Calculated properties

At the GGA-PBEsol level, orthorhombic Ba₅Nb₅O₁₇ in Immm shows a ΔE_f of -3.0 eV/atom.